DFT results

With r2SCAN+rVV10, we obtain for Cs6Au2I3Cl (C2/m) an occupation n_3p per Cl atom of 5.8 and a band center ε_3p − E_VBM of occupied Cl states of -1.66 eV.
Calculations on tetragonal BaSbTe2F (P4/nmm) with r2SCAN+rVV10 yield a first-order pressure coefficient of the electronic gap of -29.1 meV/GPa, a calculated band gap volume deformation potential of 1.20 eV, a calculated volume deformation potential of the minimum direct band gap of 1.20 eV and a bulk modulus (K) of 41.0 GPa.
Calculations on ZrNbSn (I4/mmm) with DFT-r2SCAN yield a Drude plasma energy ħΩ_p of 3.86 eV, an RMS Fermi velocity of 4.91 ×10⁵ m/s, a bulk resistivity × electron mean free path of 17.1 ×10⁻¹⁶ Ω m², a lowest plasma frequency ωp of 3.43 eV, a maximum plasma frequency of 4.05 eV and a product of resistivity and electron mean free path along the most favourable axis of 16.0 ×10⁻¹⁶ Ω m².
Calculations on C10H6O2S2 (P21/c) with r2SCAN+rVV10 yield a formation energy of -0.08 eV/atom.
With r2SCAN+U, we obtain for monoclinic Ba2CdPuO6 (P21/c) an average QTAIM atomic volume of Ba of 23.5 Å3, an average QTAIM atomic volume of Cd of 13.7 Å3, an average QTAIM atomic volume of Pu of 13.4 Å3 and an average QTAIM atomic volume of O of 14.0 Å3.
With DFT-r2SCAN, we obtain for tetragonal TaCrNi14 (P4/mmm) a principal EFG component Vzz at the Ta site of -4.18 ×10²¹ V/m², an electric field gradient asymmetry η at the tantalum nucleus of 0.00, an abs(CQ) for Ta of 320 MHz, a highest Ta NQR frequency of 68.7 MHz, a principal EFG component Vzz at the Cr site of 1.56 ×10²¹ V/m² and an electric field gradient asymmetry η at the chromium nucleus of 0.00.
Calculations on tetragonal Zn2Ga (I4/mmm) with DFT-r2SCAN (remark: elastically unstable) yield a 11 component of the elastic stiffness tensor in Voigt notation of 60.5 GPa, a 12 component of the elastic stiffness tensor in Voigt notation of 79.8 GPa, a 13 component of the elastic stiffness tensor in Voigt notation of 37.3 GPa, a 33 component of the elastic stiffness tensor in Voigt notation of 287 GPa, a 44 component of the elastic stiffness tensor in Voigt notation of 48.5 GPa and a 66 component of the elastic stiffness tensor in Voigt notation of 13.4 GPa.
Calculations on tetragonal Ti8NiAg3 (P4/mmm) with DFT-r2SCAN yield a calculated Eg of 0.00 eV.
With DFT-r2SCAN, we obtain for tetragonal MgPd7Sb2As2 (I4/mmm) a N(EF) of 0.43 per eV per atom.
Calculations on tetragonal BaMg2PtAl (P4/mmm) with DFT-r2SCAN yield a L* (CIELAB colour) of 75, a CIE 1976 a* coordinate of -1, a b* value of -1 and a C*ab of 1.
Calculations on tetragonal Y2MgFe2 (P4/mbm) with DFT-r2SCAN yield a saturation magnetic polarisation Js of 0.39 T and a spin polarisation P(EF) of -11 %.
With DFT-r2SCAN, we obtain for tetragonal MnCoZn (I4mm) an atomic volume of 12.5 A^3/atom.